DFT results

When aluminium monoxycarbide [No. 160] is calculated with SevenNet-l3i5 (machine-learned potential), the heat of formation is -1.15 eV per atom. When Ba₂ZnOsO₆ [No. 225] is calculated with GGA-PBE, the heat of formation is -1.90 eV per atom.